formula & case & functional & remark & log10 of the prefactor of the reaction from the adsorbed state in s⁻¹ (250 °C) & log10 of the rate constant of the reaction from the adsorbed state in s⁻¹ (250 °C) \\
\hline
amorphous Al2O3 surface bearing 7.2 OH groups per nm² & reaction O-H* + Ru(tmm)(CO)3 → O-Ru(CO)3(tmm·H)* (Ru(tmm)(CO)3 = tricarbonyl(trimethylenemethane)ruthenium) at a full inhibitor layer of acetylacetone (enol) (bound by Hacac + OH* → C5H7O2* + H2O; 3.6 per nm²), at a gas pressure of 10 Pa, in a 1.11 nm² simulation cell & transition-state theory on r²SCAN+rVV10 & not checked against measurements; a higher saddle may lie on the way; a surface atom is drawn up, over an unknown barrier; an unconfirmed saddle; one patch of a glass that a learned potential made; the slab has a lower form; with estimated vibrations & 12.0 & -12.2 \\
amorphous Si3N4 with 4.3 NH2 and 4.3 NH per nm² & reaction [C2H3O2]* + Hf(NEtMe)4 → NEtMe* + [C2H3O2]Hf(NEtMe)3 (Hf(NEtMe)4 = tetrakis(ethylmethylamido)hafnium) at a full inhibitor layer of acetic acid (bound by AcOH + NH2* → C2H3O2* + NH3; 4.3 per nm²), less one molecule per cell,, 1.16 nm² cell, gas at 10 Pa & transition-state theory on r²SCAN+rVV10 & not checked against measurements; crowded by its periodic images; from a constrained structure, not a true saddle; its edge-sharing tetrahedra may be unusually reactive; one patch of a glass that a learned potential made; the slab has a lower form; with estimated vibrations & 13.1 & -8.1 \\
bare Ru(0001) & reaction Ti(NMe2)4 → Ti(NMe2)3* + NMe2* (Ti(NMe2)4 = tetrakis(dimethylamido)titanium) at a full inhibitor layer of acetic acid (bound by AcOH → C2H3O2* + ½ H2; 7.6 per nm²), less one molecule per cell,, 1.57 nm² cell, gas at 10 Pa & transition-state theory on r²SCAN+rVV10 & not checked against measurements; a surface atom is drawn up, over an unknown barrier; from a constrained structure, not a true saddle; with estimated vibrations & 8.1 & -50.3 \\
amorphous HfO2 surface bearing 6.7 OH groups per nm² & reaction O-H* + HfCp2Me2 → O-Hf(C5H5)2Me* + CH4 (HfCp2Me2 = bis(cyclopentadienyl)dimethylhafnium) at a full inhibitor layer of butanethiol (bound by BuSH + OH* → C4H9S* + H2O; 3.3 per nm²), at a gas pressure of 10 Pa, in a 1.19 nm² simulation cell & transition-state theory on r²SCAN+rVV10 & not checked against measurements; a spectator ligand has slipped on or left its metal; a surface atom is drawn up, over an unknown barrier; an unconfirmed saddle; one patch of a glass that a learned potential made; with estimated vibrations & 11.3 & -11.2 \\